* NbW in Cmmm: r²SCAN density ρ 13.63 g/cm3, energy relative to competing phases 34 meV atom⁻¹, cohesive energy 7.22 eV per atom, electronic DOS g(E_F) 0.64 per eV per atom